First-principles data

Task: estimate the RPBE on r2SCAN geometries result for amorphous Ti₃₅Al₁₅N₅₀ with one Ti atom replaced by Zr (site-averaged) (remark: not checked against measurements; a learned potential made the glass; some hops don't start from their lowest state; only 2 sites gave a value; sites were chosen for an easy hop of the host's atom).
Answer: E_bind to an adjacent Ti vacancy (> 0 for attraction) 0.11 eV and activation energy of the vacancy hop relative to that of Ti itself (difference in barriers minus vacancy binding) -0.44 eV

Q: What does PBEsol on r2SCAN geometries give for amorphous TiSi with one Ti atom replaced by B (site-averaged) (remark: not checked against measurements; a learned potential made the glass; some hops differ from the host atom's; only 2 sites gave a value; sites were chosen for an easy hop of the host's atom)?
A: The E_bind to an adjacent Ti vacancy (> 0 for attraction) is 0.44 eV and the activation energy of the vacancy hop relative to that of Ti itself (difference in barriers minus vacancy binding) is -0.25 eV.